Q: What does r2SCAN give for Mg4Zn3 (P6_3/m)?
A: The absorptive part ε_2 of the interband dielectric function averaged from 800 to 2500 nm is 79.

Q: What does r2SCAN give for Li2Pd3P (R-3m)?
A: The absorptive part ε_2 of the interband dielectric function averaged from 800 to 2500 nm is 21.

Q: What does r2SCAN give for LaCu9Si4 (I4/mcm)?
A: The absorptive part ε_2 of the interband dielectric function averaged from 800 to 2500 nm is 38.

Task: estimate the r2SCAN result for SrPdGaGe2 (I-4m2).
Answer: absorptive part ε_2 of the interband dielectric function averaged from 800 to 2500 nm 28

Q: What does r2SCAN give for Ca3PtAl3Sn2 (P-62m)?
A: The absorptive part ε_2 of the interband dielectric function averaged from 800 to 2500 nm is 19.

Task: estimate the r2SCAN result for La6CoIr2Pd (R3).
Answer: absorptive part ε_2 of the interband dielectric function averaged from 800 to 2500 nm 34

Q: What does r2SCAN give for IrZn2Si (P6_3/mmc)?
A: The absorptive part ε_2 of the interband dielectric function averaged from 800 to 2500 nm is 8.6.

Task: estimate the r2SCAN result for Y3RhPt2Al2Sn (Amm2).
Answer: absorptive part ε_2 of the interband dielectric function averaged from 800 to 2500 nm 26

Task: estimate the r2SCAN result for W2NiRh (Pmm2).
Answer: absorptive part ε_2 of the interband dielectric function averaged from 800 to 2500 nm 47

Task: estimate the r2SCAN result for V5WSi2 (P-4m2).
Answer: absorptive part ε_2 of the interband dielectric function averaged from 800 to 2500 nm 49

Task: estimate the r2SCAN result for Sc2InSi (Amm2).
Answer: absorptive part ε_2 of the interband dielectric function averaged from 800 to 2500 nm 22

Task: estimate the r2SCAN result for LaRhGe2 (Immm).
Answer: absorptive part ε_2 of the interband dielectric function averaged from 800 to 2500 nm 29

Task: estimate the r2SCAN result for Y3Pd12Bi (P4/mmm).
Answer: absorptive part ε_2 of the interband dielectric function averaged from 800 to 2500 nm 26

Q: What does r2SCAN give for Hf3Pd3Al2 (P6_3/mcm)?
A: The absorptive part ε_2 of the interband dielectric function averaged from 800 to 2500 nm is 35.

Q: What does r2SCAN give for ZrPd3Au2 (Cmmm)?
A: The absorptive part ε_2 of the interband dielectric function averaged from 800 to 2500 nm is 25.

Task: estimate the r2SCAN result for SrPd2P2 (P4/mmm).
Answer: absorptive part ε_2 of the interband dielectric function averaged from 800 to 2500 nm 25

Q: What does r2SCAN give for Y4GeSe3 (I4/mmm)?
A: The absorptive part ε_2 of the interband dielectric function averaged from 800 to 2500 nm is 5.4.

Task: estimate the r2SCAN result for HfCrC (P-62m).
Answer: absorptive part ε_2 of the interband dielectric function averaged from 800 to 2500 nm 21

Q: What does r2SCAN give for ordered Mg0.5Zn0.5Cu2Al (P4/mmm)?
A: The absorptive part ε_2 of the interband dielectric function averaged from 800 to 2500 nm is 8.3.

Q: What does r2SCAN give for TiPt4In (Cmcm)?
A: The absorptive part ε_2 of the interband dielectric function averaged from 800 to 2500 nm is 35.

Task: estimate the r2SCAN result for YZr3Ir2 (Pmc2_1).
Answer: absorptive part ε_2 of the interband dielectric function averaged from 800 to 2500 nm 29

Q: What does r2SCAN give for Au7Zn2 (P-3m1)?
A: The absorptive part ε_2 of the interband dielectric function averaged from 800 to 2500 nm is 21.

Task: estimate the r2SCAN result for Pa2NiSi3 (Pmm2).
Answer: absorptive part ε_2 of the interband dielectric function averaged from 800 to 2500 nm 39

Task: estimate the r2SCAN result for MgNiPt2 (Cmmm).
Answer: absorptive part ε_2 of the interband dielectric function averaged from 800 to 2500 nm 37